First-principles data

## WGe2 contact on InGaP2(001)
r2SCAN meta-GGA results
interfacial energy γ: 1.23 J/m2

## film of rock-salt NiO(100) on cubic Ba2MgWO6(100)
r2SCAN+rVV10 results
work per unit area to separate the interface into two free surfaces: 2.19 J/m2
shortest film–substrate distance: 2.08 angstrom
interface dipole: 0.12 eV

## film of B2 ThTe(100) on tetragonal WO3(001)
r2SCAN+rVV10 results
remark: this method failed a lab check: work of separation
work per unit area to separate the interface into two free surfaces: 4.24 J/m2

## film of tetragonal Ta2B(001) on tetragonal LaOF(001)
r2SCAN+rVV10 results
remark: this method failed a lab check: work of separation
work per unit area to separate the interface into two free surfaces: 1.38 J/m2

## BaxPb1−xTiO3 (x = 0.5)/CaSnO3, (001) orientation, at the in-plane lattice constant of NaNbO3
a dielectric-dependent hybrid + SOC results
remark: this method failed a lab check: barrier for electrons
band offset CBM(second layer) − CBM(first layer): 0.929 eV

## Pd(111) on a TiO2(001) (brookite structure) substrate
r2SCAN+rVV10 results
interfacial distance: 2.05 angstrom

## film of orthorhombic InPO4(011) on orthorhombic Rh2O3(100)
r2SCAN+rVV10 results
work per unit area to separate the interface into two free surfaces: 1.54 J/m2
shortest film–substrate distance: 2.05 angstrom
interface dipole: 1.49 eV

## InAs/GaAs0.4375Sb0.5625 on InP(110)
HSE06 + SOC results
band offset CBM(second layer) − CBM(first layer): 0.579 eV
band offset VBM(first layer) − VBM(second layer): -0.259 eV
calculated Eg(first layer): 0.375 eV
calculated Eg(second layer): 0.695 eV